Calculated properties

GGA-PBEsol gives FeRu2Ir8 (#8) (remark: not the ground state) an average distance from Fe to its 12 nearest neighbors of 2.671 Å and an average distance from Ru to its 12 nearest neighbors of 2.686 Å.
r2SCAN meta-GGA gives the (100) surface of Sr3Ga4 (Immm) (6.4 Å film) a γ_surf of 0.80 J/m2.
r²SCAN+D3(BJ) gives Hf6In2N (#164) a theoretical bandgap of 0.00 eV.
B3LYP predicts that a neutral Zn vacancy (site 2 of 4) in MgCdZn4S6 (P3m1) (36-atom cell) (remark: doubtful: the moment doesn't fit the electron count, so bands are partly filled on this k-mesh) has a theoretical maximum bandgap in the neighbourhood of the Fermi energy of 2.039 eV, a theoretical highest occupied to lowest unoccupied eigenvalue gap of 0.000 eV, a total spin magnetic moment of the cell of 1 μB and a maximum atom-resolved spin moment of 0.266 μB.
DFT-LDA predicts that neutral H at an interstitial site in TaWV2S8 (#187) (36-atom supercell, referenced to the pure elements) (remark: doubtful: it includes the strain energy of another functional's geometry) has a formation energy of -0.60 eV.
HSE06 hybrid DFT predicts that Sn2SiGeN4 (#8) has a theoretical bandgap of 1.34 eV.
GGA-PBEsol predicts that Ti2ZnSn (I4/mmm) (remark: without LO-TO splitting) has an ω_max(Γ) of 264 1/cm.
OFR2 predicts that a neutral Cu vacancy in ZrCu4Al8 (Immm) (26-atom cell) has a N(E) within ~0.4 eV of E_F of 0.334 states/eV per atom.
DFT-LDA gives a (110)-oriented Pt5Ni4Cu surface (#123) (5.7-Å-thick slab) (remark: doubtful: it includes the strain energy of another functional's geometry) a γ_surf of 2.87 J/m2.
HSE06 hybrid DFT gives a (10-10)-oriented Mg3Y3IrZn2 surface (#189) (12.3-Å-thick slab) a work function φ of 2.99 eV.
r2SCAN meta-GGA predicts that Ir-site Ni (site 1 of 2) in W2Ir3Co3 (#38) (1 in every 12 substituted) has a unit-cell edge length a of 4.273 Å, a b of 5.361 Å, a lattice parameter c of 9.150 Å, a ⟨d_NN⟩ (dopant site, 12-fold coordination) of 2.629 Å and an atomic volume change ΔΩ/Ω_0 of -0.904 %.
r2SCAN meta-GGA gives O-site Cl in ScInO3 (#148) (16.7% Cl doping) a unit-cell edge length a of 5.662 Å, a lattice parameter c of 17.29 Å, a ⟨d_NN⟩ (dopant site, 4-fold coordination) of 2.868 Å and an atomic volume change ΔΩ/Ω_0 of 19.86 %.